Simulation summary

BeC₄Mg [Cmmm] by HSE06 (remark: doubtful: it includes the strain energy of another functional's geometry) => mixing enthalpy with respect to P42/mnm MgC₂ and P42/mnm BeC₂ 4.968 meV per atom
Mg3BeC8 [Immm] by r2SCAN+rVV10 (remark: doubtful: the cell and its end members may not have kept one structure) => mixing enthalpy with respect to P42/mnm MgC₂ and P42/mnm BeC₂ 69.96 meV per atom